| formula | space group | method | result |
|---|---|---|---|
| In2Pt4Sr3 | C2/m | DFT (r2SCAN) | ε″ (interband, 3 eV) 7.4; ε″ (interband, 5 eV) 4.8 |
| Hf2Fe3Co | R-3m | DFT (r2SCAN) | ε″ (interband, 3 eV) 17; ε″ (interband, 5 eV) 8.1 |
| Nb2Pt9Zn | P4/mmm | DFT (r2SCAN) | ε″ (interband, 3 eV) 29; ε″ (interband, 5 eV) 8.0 |
| MoZn3 | Cmmm | DFT (r2SCAN) | ε″ (interband, 3 eV) 16; ε″ (interband, 5 eV) 12 |
| Y2Au6In | C2/m | DFT (r2SCAN) | ε″ (interband, 3 eV) 11; ε″ (interband, 5 eV) 5.8 |
| Y6Se5S | C2/m | DFT (r2SCAN) | ε″ (interband, 3 eV) 2.0; ε″ (interband, 5 eV) 6.3 |
| In15Mg4Sn | P4/mmm | DFT (r2SCAN) | ε″ (interband, 0.5 eV) 232; ε″ (interband, 0.75 eV) 138; ε″ (interband, 1 eV) 102; ε″ (interband, 1.25 eV) 55; ε″ (interband, 1.5 eV) 31; ε″ (interband, 2 eV) 13 |
| BaMg9Au3 | C2/m | DFT (r2SCAN) | ε″ (interband, 3 eV) 6.6; ε″ (interband, 5 eV) 2.8 |
| TaCo4Zn | F-43m | DFT (r2SCAN) | ε″ (interband, 3 eV) 22; ε″ (interband, 5 eV) 8.9 |
| AlGaNiRu | F-43m | DFT (r2SCAN) | ε″ (interband, 0.5 eV) 44; ε″ (interband, 0.75 eV) 31; ε″ (interband, 1 eV) 24; ε″ (interband, 1.25 eV) 21; ε″ (interband, 1.5 eV) 18; ε″ (interband, 2 eV) 17 |
| TiVGa2 | P4/mmm | DFT (r2SCAN) | ε″ (interband, 3 eV) 15; ε″ (interband, 5 eV) 11 |
| Fe2Pt | P63/mmc | DFT (r2SCAN) | ε″ (interband, 0.5 eV) 64; ε″ (interband, 0.75 eV) 28; ε″ (interband, 1 eV) 21; ε″ (interband, 1.25 eV) 26; ε″ (interband, 1.5 eV) 31; ε″ (interband, 2 eV) 25 |
| Au3LaNi2 | Imm2 | DFT (r2SCAN) | ε″ (interband, 3 eV) 13; ε″ (interband, 5 eV) 7.6 |
| Ca6Pd2Si | P-62m | DFT (r2SCAN) | ε″ (interband, 0.5 eV) 37; ε″ (interband, 0.75 eV) 21; ε″ (interband, 1 eV) 16; ε″ (interband, 1.25 eV) 21; ε″ (interband, 1.5 eV) 13; ε″ (interband, 2 eV) 13 |
| Pd3Sr2Zn6 | P-62m | DFT (r2SCAN) | ε″ (interband, 3 eV) 6.3; ε″ (interband, 5 eV) 3.3 |
| Sc4BiAs2 | Cmcm | DFT (r2SCAN) | ε″ (interband, 3 eV) 13; ε″ (interband, 5 eV) 8.1 |
| Co2PPd | Cmcm | DFT (r2SCAN) | ε″ (interband, 0.5 eV) 42; ε″ (interband, 0.75 eV) 39; ε″ (interband, 1 eV) 35; ε″ (interband, 1.25 eV) 31; ε″ (interband, 1.5 eV) 28; ε″ (interband, 2 eV) 21 |
| Au5Pd6Sb | Immm | DFT (r2SCAN) | ε″ (interband, 0.5 eV) 72; ε″ (interband, 0.75 eV) 42; ε″ (interband, 1 eV) 36; ε″ (interband, 1.25 eV) 30; ε″ (interband, 1.5 eV) 27; ε″ (interband, 2 eV) 16 |
| Ca5Ge6Pd6 | Im-3m | DFT (r2SCAN) | ε″ (interband, 0.5 eV) 35; ε″ (interband, 0.75 eV) 26; ε″ (interband, 1 eV) 13; ε″ (interband, 1.25 eV) 9.1; ε″ (interband, 1.5 eV) 11; ε″ (interband, 2 eV) 15 |
| B4Rh5Sc2 | Fmmm | DFT (r2SCAN) | ε″ (interband, 3 eV) 12; ε″ (interband, 5 eV) 8.7 |
| Ag3In2Ga | Cmcm | DFT (r2SCAN) | ε″ (interband, 0.5 eV) 60; ε″ (interband, 0.75 eV) 46; ε″ (interband, 1 eV) 41; ε″ (interband, 1.25 eV) 33; ε″ (interband, 1.5 eV) 28; ε″ (interband, 2 eV) 17 |
| Nb3Ru4Ga | R-3m | DFT (r2SCAN) | ε″ (interband, 3 eV) 31; ε″ (interband, 5 eV) 15 |
| GeHfSc3Si7 | Pmm2 | DFT (r2SCAN) | ε″ (interband, 3 eV) 18; ε″ (interband, 5 eV) 13 |
| Al6Cu4Sr | P-6m2 | DFT (r2SCAN) | ε″ (interband, 3 eV) 17; ε″ (interband, 5 eV) 4.9 |